crystal & system & method & remark & log10 relative uptake rate of Ru(0001) with respect to the fluorinated surface of Si3N4 at 250 °C & log10 relative uptake rate of Ru(0001) with respect to the fluorinated surface of Si3N4 at 350 °C \\
\hline
bare Ru(0001) vs. amorphous Si3N4 with 4.3 F and 4.3 NH per nm² & initial uptake of bis(cyclopentadienyl)ruthenium with no inhibitor, partial pressure of the precursor: 10 Pa & transition-state theory on optB88-vdW//r²SCAN+rVV10 (no better than guessing on published processes) & r2SCAN+rVV10 missed its lab check on sticking probabilities; first steps on ideal surfaces, not a film's selectivity; one patch of a glass that a learned potential made; the slab has a lower form; this approach missed its lab check on selectivity; uptake on Ru(0001) may be too high; uptake on fluorinated Si3N4 may be too high & 20.1 & 16.8 \\